DFT results

compound & space group & functional & result \\
\hline
Ga$_{2}$InSr$_{8}$ & Imm2, no. 44 & r2SCAN & local magnetic moment on Ga -0.13 Bohr magnetons \\
trigonal NaAlVCl$_{6}$ & P-31c & r²SCAN+U & calculated lowest direct bandgap 3.51 eV \\
AlAuTi & P6$_{3}$/mmc, no. 194 & r2SCAN & net magnetic moment μ 0.00 Bohr magnetons per atom \\
C$_{16}$H$_{14}$N$_{2}$O$_{4}$S & P-1, no. 2 & r²SCAN+rVV10 & mean Bader atomic volume of carbon 9.8 Å^3; mean Bader atomic volume of hydrogen 6.0 Å^3; mean Bader atomic volume of oxygen 18.8 Å^3; mean Bader atomic volume of nitrogen 12.5 Å^3; mean Bader atomic volume of sulfur 5.6 Å^3 \\